When F on O's site next to In on Sn's site in rutile SnO2 (space group P42/mnm) (charge +1, spin 1/2, about Cs symmetry, nucleus: Sn with 6 O at 2.01 to 2.18 Å, 2.18 Å from the atom with the most spin) is calculated with r²SCAN on HSE06 geometries (remark: the isotropic part lacks core polarization), the ¹¹⁹Sn isotropic hyperfine parameter is 122 MHz and the axial component b of the tin-119 hyperfine tensor (A∥ = A_iso + 2b) is 5.08 MHz.